Calculated properties

When AlSiTe (R-3m) is calculated with HSE06, the computed least direct gap is 1.98 eV and the computed band gap with spin-orbit coupling is 1.61 eV. When monoclinic NdMnO4 (P2_1/c) is calculated with HSE06 (remark: 4f levels left out), the computed least direct gap is 2.98 eV. When monoclinic La2O2(O2) (C2/m) is calculated with HSE06, the computed least direct gap is 5.44 eV and the computed band gap with spin-orbit coupling is 5.27 eV. When orthorhombic KDyZnO3 (Cmcm) is calculated with HSE06 (remark: 4f levels left out), the computed least direct gap is 4.42 eV and the computed band gap with spin-orbit coupling is 4.29 eV.